DFT results

[r2SCAN] Na4CrIr3S8 (R-3m): electron density-of-states effective mass = 1.4 mₑ, effective density of states at the conduction band edge at 300 K = 4.4e+19 cm^-3, spacing of the two lowest conduction bands in the spin channel of the CBM = 0.05 eV, valence-band hole effective mass = 1.6 mₑ, m*_DOS,h = 3.5 mₑ, effective density of states in the valence band at 300 K = 1.7e+20 cm^-3
[r2SCAN+rVV10] cesium lithium lutetium arsenide Cs2LiLuAs2 (Ibam): electron density-of-states effective mass = 0.60 mₑ, effective density of states at the conduction band edge at 300 K = 1.2e+19 cm^-3, energy distance from the lowest conduction band to the next = 0.43 eV, valence-band hole effective mass = 0.97 mₑ, m*_DOS,h = 1.8 mₑ, effective density of states in the valence band at 300 K = 6.2e+19 cm^-3
[r2SCAN+U] B2Ni5O10Zr (Pmc21): electron density-of-states effective mass = 2.9 mₑ, effective density of states at the conduction band edge at 300 K = 1.2e+20 cm^-3, spacing of the two lowest conduction bands in the spin channel of the CBM = 0.00 eV, E_CBM(opposite spin) − E_CBM = 0.06 eV, valence-band hole effective mass = 3.6 mₑ, m*_DOS,h = 5.4 mₑ
[r2SCAN+rVV10] AtBr4K (I4/mcm): electron density-of-states effective mass = 2.0 mₑ, effective density of states at the conduction band edge at 300 K = 7.3e+19 cm^-3, energy distance from the lowest conduction band to the next = 0.00 eV, valence-band hole effective mass = 11 mₑ, m*_DOS,h = 17 mₑ, effective density of states in the valence band at 300 K = 1.7e+21 cm^-3
[r2SCAN+rVV10] barium strontium lead selenide Ba2SrPbSe4 (P2/m): electron density-of-states effective mass = 0.74 mₑ, effective density of states at the conduction band edge at 300 K = 1.6e+19 cm^-3, energy distance from the lowest conduction band to the next = 0.02 eV, valence-band hole effective mass = 0.95 mₑ, m*_DOS,h = 1.2 mₑ, effective density of states in the valence band at 300 K = 3.4e+19 cm^-3
[r2SCAN+rVV10] C6H15F4NS (P-1): electron density-of-states effective mass = 11 mₑ, effective density of states at the conduction band edge at 300 K = 8.6e+20 cm^-3, energy distance from the lowest conduction band to the next = 0.05 eV, valence-band hole effective mass = 18 mₑ, m*_DOS,h = 13 mₑ, effective density of states in the valence band at 300 K = 1.2e+21 cm^-3
[r2SCAN+rVV10] Rb4US5 (I4/m): electron density-of-states effective mass = 27 mₑ, effective density of states at the conduction band edge at 300 K = 3.5e+21 cm^-3, energy distance from the lowest conduction band to the next = 0.07 eV, valence-band hole effective mass = 13 mₑ, m*_DOS,h = 11 mₑ, effective density of states in the valence band at 300 K = 8.8e+20 cm^-3
[r2SCAN+U] TlCuFeF6 (C2): electron density-of-states effective mass = 14 mₑ, effective density of states at the conduction band edge at 300 K = 1.3e+21 cm^-3, spacing of the two lowest conduction bands in the spin channel of the CBM = 3.24 eV, E_CBM(opposite spin) − E_CBM = 0.73 eV, valence-band hole effective mass = 47 mₑ, m*_DOS,h = 17 mₑ